methyl-terminated amorphous SiO2 with residual OH (2.8 Si-CH3 and 1.4 OH per nm²), a model of SiOCH, tricarbonyl(trimethylenemethane)ruthenium adsorbed on a full inhibitor layer of butyl(dimethylamino)dimethylsilane (bound by SiMe2(nBu)(NMe2) + H* → SiC6H15* + C2H7N; 0.7 per nm²), lateral cell area 1.45 nm², under 10 Pa of gas by transition-state theory on ωB97M-V//r2SCAN+rVV10 (remark: not checked against measurements; one patch of a glass that a learned potential made; the slab may have a lower form; with estimated vibrations) -> log10 of the equilibrium fractional coverage by the intact molecule, ignoring reactions (250 °C) -7.8
OH- and NH-terminated β-Si3N4(0001) (6.0 OH/nm², 6.0 NH/nm²), MoCl5 adsorbed on a full inhibitor layer of (dimethylamino)trimethylsilane (bound by SiMe3(NMe2) + H* → SiC3H9* + C2H7N; 2.0 per nm²), less one molecule per cell,, lateral cell area 1.50 nm², under 10 Pa of gas by transition-state theory on HSE06-D3(BJ)//r2SCAN+rVV10 (remark: not checked against measurements; the slab has a lower form; with estimated vibrations) -> log10 of the equilibrium fractional coverage by the intact molecule, ignoring reactions (400 °C) -2.5
clean W(110), trichloro(cyclopentadienyl)hafnium adsorbed on a full inhibitor layer of acetic acid (bound by AcOH → C2H3O2* + ½ H2; 7.4 per nm²), less one molecule per cell,, lateral cell area 1.48 nm², under 10 Pa of gas by transition-state theory on r2SCAN+rVV10 (remark: not checked against measurements; a better pose may have been missed; with estimated vibrations) -> log10 of the equilibrium fractional coverage by the intact molecule, ignoring reactions (250 °C) -10.7
non-crystalline Ta2O5 with 4.7 surface OH groups per square nanometer, tricarbonyl(trimethylenemethane)ruthenium adsorbed on a full inhibitor layer of bis(dimethylamino)dimethylsilane (bound by SiMe2(NMe2)2 + H* → SiC4H12N* + C2H7N; 3.1 per nm²), lateral cell area 1.27 nm², under 10 Pa of gas by transition-state theory on r2SCAN+rVV10 (remark: not checked against measurements; one patch of a glass that a learned potential made; the slab has a lower form; with estimated vibrations) -> log10 of the equilibrium fractional coverage by the intact molecule, ignoring reactions (250 °C) -10.2